Calculated properties

We ran optPBE-vdW on CsY2TlSe4(11-20) (P-6m2, hexagonal) (4.1-Å-thick slab) (remark: doubtful: it includes the strain energy of another functional's geometry) and found that its surface energy is 0.46 J/m2.

We ran r2SCAN on the (001) face of elemental rhodium (Rh) (13.2-Å-thick slab) and found that its surface energy is 2.60 J/m2.

When BaPdSn3(100) (I4mm, tetragonal) (9.8-Å-thick slab) is calculated with BEEF-vdW (remark: doubtful: it includes the strain energy of another functional's geometry), the surface energy is 0.56 J/m2.

We ran r2SCAN on MgSc2Au4In(11-20) (R-3m, rhombohedral) (11.7-Å-thick slab) and found that its surface energy is 1.09 J/m2.

We ran PBEsol on the (110) surface of CsCl-type CaPd (Pm-3m) (12.3 Å film) and found that its surface energy is 0.81 J/m2.

When Ag2AsSe3(010) (Imm2, orthorhombic) (6.0-Å-thick slab) is calculated with r2SCAN+D4, the surface energy is 0.34 J/m2.

We ran HSE06 on Tl4InBr5(110) (I4/m, tetragonal) (14.6-Å-thick slab) and found that its surface energy is 0.08 J/m2.

We ran r2SCAN on Ti6C2O(001) (P4_2/mnm, tetragonal) (18.3-Å-thick slab) and found that its surface energy is 3.28 J/m2.

We ran HSE06 on HfNb2Mo8(001) (C2/m, monoclinic) (20.6-Å-thick slab) (remark: doubtful: it includes the strain energy of another functional's geometry) and found that its surface energy is 3.30 J/m2.

We ran PBEsol on CsPSSe2(110) (Immm, orthorhombic) (17.0-Å-thick slab) and found that its surface energy is 0.07 J/m2.

When InSn3Se4(110) (P4/mmm, tetragonal) (11.8-Å-thick slab) is calculated with HSE06 (remark: doubtful: it includes the strain energy of another functional's geometry), the surface energy is 0.10 J/m2.

When MgZnSe2(010) (Pmc2_1, orthorhombic) (14.2-Å-thick slab) is calculated with PBEsol+D3 (remark: doubtful: it includes the strain energy of another functional's geometry), the surface energy is 0.60 J/m2.

When LiAuH2(11-20) (R-3m, rhombohedral) (4.7-Å-thick slab) is calculated with rev-vdW-DF2 (remark: doubtful: it includes the strain energy of another functional's geometry), the surface energy is 0.49 J/m2.

When the (110) surface of CrAl (Imma) (3.7 Å film) is calculated with MACE-MPA-0 (machine-learned potential) (remark: doubtful), the surface energy is 1.94 J/m2.

We ran PBEsol on YSiO(11-20) (R-3m, rhombohedral) (3.8-Å-thick slab) and found that its surface energy is 1.28 J/m2.

We ran HSE06 on Ba3LaO4(010) (C2/m, monoclinic) (7.5-Å-thick slab) (remark: doubtful: it includes the strain energy of another functional's geometry) and found that its surface energy is 0.60 J/m2.